r²SCAN predicts that orthorhombic scandium oxyfluoride (Fddd, no. 70) has a theoretical widest band gap in the vicinity of the Fermi level of 5.288 eV and a theoretical HOMO-LUMO energy gap ΔE_HL of 5.288 eV. HSE06 predicts that orthorhombic MgCaGe (Pnma, no. 62) has a theoretical widest band gap in the vicinity of the Fermi level of 0.286 eV and a theoretical HOMO-LUMO energy gap ΔE_HL of 0.286 eV.